formula, symmetry, case, theory, remark, result, measured
Sn₄CuNi, P4/mmm, shear strain of +2.4% between the [110] and [001] directions, r²SCAN, -, lowest optical phonon at the zone centre (negative if imaginary) 63.57 cm⁻¹, -
ZnAu₆Mo, P4/mmm, -, r²SCAN, -, density 16.16 g/cm³; mean distance to the nearest neighbour 2.865 Å; lattice constant a 4.163 Å; lattice constant c 7.963 Å; mean distance from the Au site to its 12 nearest neighbours 2.902 Å, -
Ag2AuIn, F-43m, -, r²SCAN, -, density 11.88 g/cm³; mean distance to the nearest neighbour 2.882 Å; lattice constant a 6.656 Å; mean distance from the Au site to its 10 nearest neighbours 2.971 Å, -
HfHgI₆, R-3, -, GGA-PBEsol, -, calculated smallest direct gap 1.030 eV, -
PbK₂SeSO₈, R3m, -, r2SCAN+rVV10, -, volume 14 Å³/atom, -
Na3AuS2, R-3c, -, r²SCAN, -, lattice constant a 7.593 Å; lattice constant c 16.68 Å; density 3.947 g/cm³; mean distance to the nearest neighbour 2.578 Å, "a = 7.623, c = 16.672 Å (single crystal, X-ray diffraction)"
Sc₄As₃Se, Pm-3m, -, GGA-PBEsol, -, energy of formation -1.5 eV/atom, -
BeCu2Br4, I-42m, -, r²SCAN, -, lattice constant a 5.669 Å; lattice constant c 10.37 Å; density 4.540 g/cm³; mean distance to the nearest neighbour 2.269 Å, -
In₂TlCsI₄, P2/m, uniaxially strained by +1% along [010], SCAN0, -, calculated smallest direct gap 3.564 eV, -
Al₃Cu₆SrBa₂, C2/m, -, rMS-RPBEl, "doubtful: the k-mesh, or the interpolation on it, may be too coarse", density of states within about 0.4 eV of the Fermi level 0.578 states/eV per atom, -
TaCr2, Fd-3m, "+2.25% biaxial strain in the (111) plane, other dimensions held", HSE, -, "density of states within about 0.2 eV of the Fermi level 0.540 states/eV per atom; energy relative to the unstrained cell 24.84 meV/atom; mean in-plane stress, positive in tension 12.51 GPa", -
Mo₅V, Cmmm, -, GGA-PBEsol, -, density of states within about 0.2 eV of the Fermi level 0.542 states/eV per atom, -